Computed values

Formula; Symmetry; Case; Method; Remark; Result
amorphous In-Ga-Zn oxide (In:Ga:Zn = 1:1:2); -; "O atom (bonded to 1 Ga and 3 Zn; 2.64 Å from the defect) at interstitial H (charge -1; as H on metal; nearest metals Ga at 1.7 Å, In at 1.9 Å, Zn at 2.7 Å, In at 3.1 Å and Zn at 3.2 Å)"; r²SCAN; "not checked against measurements; a learned potential made the glass; usually not the lowest form at this charge; without the cell's charged background, about 0.2 eV higher per unit of positive charge; with the core hole its sign may differ"; "initial-state O 1s binding-energy shift (relative to its element's mean in the defect-free film) 0.25 eV; initial-state O 1s binding-energy shift (relative to the same atom without the defect) -0.21 eV"
the Si vacancy on Si-terminated fluorite NiSi2(311); -; ideal cut, lowest-energy termination; RPBE; "the same calculation in r2SCAN missed its lab check on pure metals' adatoms; a lower form of the defect may exist; this ideal face wouldn't be stable in equilibrium"; "migration barrier (along [0-11]) 0.74 eV; migration barrier (across [0-11]) 1.09 eV"
W₂N (ditungsten nitride); I4₁/amd; random distribution of H on the N sublattice, concentration 36% on the nitrogen sublattice, 12.0 per 100 sites overall; GGA-PBEsol; -; "root-mean-square displacement of the atoms from their lattice sites 0.08 Å; largest principal strain against the perfect crystal at equal volume (in any cell, uncertain by up to 2 points) 2.1 %"
cubic diamond (carbon); -; diffusion of interstitial zinc, path: the lowest for long-range travel, charge +2; HSE; the same calculation in r2SCAN missed its lab check; "lowest principal value of the saddle's elastic dipole less the ground state's orientation average (positive if it expands the crystal) -19.5 eV; middle principal value of the saddle's elastic dipole less the ground state's orientation average (positive if it expands the crystal) 14.7 eV; highest principal value of the saddle's elastic dipole less the ground state's orientation average (positive if it expands the crystal) 14.7 eV"